Calculated properties

Q: What does HSE06 hybrid DFT give for a defect pair of an O-site vacancy and a W-for-Hf substitution (V_O–W_Hf) in baddeleyite-type hafnium oxide (charge 0, spin 1, on the O site with 4 Hf at a mean 2.20 Å, about C1 symmetry, nucleus: Hf with 7 O at 2.04 to 2.25 Å, 3.4 Å from the atom with the most spin)?
A: The N↑ − N↓ in the atom's Voronoi cell is 0.006 electrons, the s-orbital spin population in the atom's PAW sphere is 0.001 electrons and the d-orbital spin population in the atom's PAW sphere is 0.005 electrons.